At the DFT-r2SCAN level, Ti4ON (P-3m1) shows a formation energy from the elements of -1.71 eV/atom. According to DFT-r2SCAN, a (201)-oriented Li2ZnF4 surface (Cmmm) (remark: perhaps lowered by a distortion) has a surface formation energy of 0.33 J m-2. At the DFT-r2SCAN level, HfSeS (P-3m1) shows a formation energy from the elements of -1.68 eV/atom. According to r²SCAN+U, the (01-1) surface of NiCr2O7 (R-3) has a H2O adsorption energy at a metal or metalloid cation site of -1.18 eV, a NH3 adsorption energy at a metal or metalloid cation site of -1.54 eV and an adsorption energy difference (H2O minus NH3) at a metal or metalloid cation site of 0.36 eV.